Computed values

We ran PBE on ScGaN2 in P3m1 and found that its static dielectric constant is 13.
We ran PBE on GeTi2O6 in C2, no. 5 (remark: without LO-TO splitting) and found that its highest zone-center phonon frequency is 943 cm-1.
We ran PBE+D3 on ZnSiN2 in P21/c (remark: doubtful: it includes the strain energy of another functional's geometry) and found that its formation energy is -0.8 eV/atom.
We ran PBE on ordered Hf0.5Zr0.5O2 in P2_1/m, no. 11 (+4.5% shear, axes [100] and [010]) and found that its mean electron effective mass is 0.92 m_e.
When R8 Ge (biaxially strained by -0.75% in the (11-20) plane) is calculated with Tersoff (force field) (remark: doubtful: the reference from which the result counts may be unsound), the energy relative to the unstrained cell is 21.64 meV/atom.
When YTlBr4 in Cmmm, no. 65 is calculated with MS2 (remark: doubtful: it includes the strain energy of another functional's geometry), the formation energy is -1.6 eV/atom.
We ran PET-MAD-S 1.6 (machine-learned potential) on GaAlBi2 in P-4m2 and found that its elastic constant C44 is 31.00 GPa, its Poisson's ratio (Hill average) is 0.272, its longitudinal speed of sound in a polycrystal is 3.361 km/s, its transverse speed of sound in a polycrystal is 1.882 km/s and its elastic Debye temperature is 195.9 K.
We ran PBE+D3(BJ) on AlBiO3 in R-3, no. 148 (using the TiBiO3 cell parameters) and found that its calculated band gap is 1.9 eV.